First-principles data

SiH3(NMe2) adsorbed on hydroxylated monoclinic HfO2(-111), with 2.3 terminal OH, 2.3 bridging OH and 2.3 H2O per nm², 0.76 intact molecules per nm²
functional: r2SCAN+rVV10
shortest bond from adsorbate N to surface Hf: 2.37 Å
shortest bond from adsorbate H to surface Hf: 2.02 Å
shortest bond from adsorbate Si to surface O: 1.82 Å
largest change in Si-H bond length on adsorption: 0.208 Å
largest change in Si-N bond length on adsorption: 0.167 Å
largest change in C-N bond length on adsorption: 0.031 Å